orthorhombic BaS3 (barium sulfide) (Aea2), (100) surface plane, 10.3 Å thick by r2SCAN+SOC => surface energy 0.3 J/m²